Crystal  Symmetry  Case  Theory  Remark  Result
GdScO2  R-3m, #166  at 12 GPa  PBEsol  without LO-TO splitting  highest zone-center phonon frequency 677 cm-1
Ta2WCN2  Amm2, #38  -  OFR2  -  density of states within about 0.2 eV of the Fermi level 0.074 states/eV per atom